{"compound": "Ca8Zn2Ga", "space_group": "C2/m", "method": "r2SCAN", "formation energy [eV/atom]": -0.18}
{"compound": "AlGaCu2La", "space_group": "#129", "method": "r2SCAN", "formation energy [eV/atom]": -0.42}
{"compound": "Co2Sr3O6", "space_group": "#5", "method": "r2SCAN+U", "formation energy [eV/atom]": -2.25}
{"compound": "ZnIrRuTa", "space_group": "#216", "method": "r2SCAN", "formation energy [eV/atom]": -0.59}
{"compound": "IrCoCaB2", "space_group": "#119", "method": "r2SCAN", "formation energy [eV/atom]": -0.50}
{"compound": "AgDyRaS3", "space_group": "#12", "method": "r2SCAN+rVV10", "formation energy [eV/atom]": -1.85}
{"compound": "WCrIr2", "space_group": "I4/mmm", "method": "r2SCAN", "formation energy [eV/atom]": -0.24}
{"compound": "RbHg2InCl8", "space_group": "P-1", "method": "r2SCAN+rVV10", "formation energy [eV/atom]": -1.26}
{"compound": "C20H13ClS", "space_group": "P-1", "method": "r2SCAN+rVV10", "formation energy [eV/atom]": 0.02}
{"compound": "ordered Zr1.5Ti0.5Pd", "space_group": "#65", "method": "r2SCAN", "formation energy [eV/atom]": -0.39}
{"compound": "Al3RuHf3Si2", "space_group": "#189", "method": "r2SCAN", "formation energy [eV/atom]": -0.69}
{"compound": "C10H22MgN4O16P4", "space_group": "#2", "method": "r2SCAN+rVV10", "formation energy [eV/atom]": -0.96}
{"compound": "RbCsGeO3", "space_group": "#12", "method": "r2SCAN", "formation energy [eV/atom]": -1.89}
{"compound": "AgLaSrTe3", "space_group": "#12", "method": "r2SCAN+rVV10", "formation energy [eV/atom]": -1.44}
{"compound": "SnPd3Mg3", "space_group": "#65", "method": "r2SCAN", "formation energy [eV/atom]": -0.60}
{"compound": "TiZrPb2O6", "space_group": "#6", "method": "r2SCAN", "formation energy [eV/atom]": -2.62}
{"compound": "Ag2Sr2Ba7", "space_group": "#8", "method": "r2SCAN", "formation energy [eV/atom]": -0.09}
{"compound": "K3Cu2PdF9", "space_group": "P4/mmm", "method": "r2SCAN", "formation energy [eV/atom]": -2.27}
{"compound": "PdNi9Mn2", "space_group": "#123", "method": "r2SCAN", "formation energy [eV/atom]": -0.11}
{"compound": "Rb3Fr2F6", "space_group": "#12", "method": "r2SCAN", "formation energy [eV/atom]": -2.54}
{"compound": "MoCaLi2F8", "space_group": "#82", "method": "r2SCAN+U", "formation energy [eV/atom]": -3.27}
{"compound": "Ga3Ru2Co", "space_group": "#123", "method": "r2SCAN", "formation energy [eV/atom]": -0.28}
{"compound": "Sm2O5C", "space_group": "#63", "method": "r2SCAN", "formation energy [eV/atom]": -3.02}
{"compound": "Mg3Au4Zn4", "space_group": "Immm", "method": "r2SCAN", "formation energy [eV/atom]": -0.34}
{"compound": "MnTl3K3Br8", "space_group": "#166", "method": "r2SCAN+U+rVV10", "formation energy [eV/atom]": -1.39}
{"compound": "AlAu4Ti", "space_group": "#65", "method": "r2SCAN", "formation energy [eV/atom]": -0.43}
{"compound": "Cs2Te2", "space_group": "#55", "method": "r2SCAN+rVV10", "formation energy [eV/atom]": -1.10}
{"compound": "C5H7Br3N2", "space_group": "#14", "method": "r2SCAN+rVV10", "formation energy [eV/atom]": -0.12}
{"compound": "BiCu2O4", "space_group": "Fddd", "method": "r2SCAN+U", "formation energy [eV/atom]": -0.87}
{"compound": "IrRhTa2Ge2", "space_group": "#6", "method": "r2SCAN", "formation energy [eV/atom]": -0.66}
{"compound": "Sn5Zn6Ca3", "space_group": "#59", "method": "r2SCAN", "formation energy [eV/atom]": -0.33}
{"compound": "In6PdMg5", "space_group": "#71", "method": "r2SCAN", "formation energy [eV/atom]": -0.18}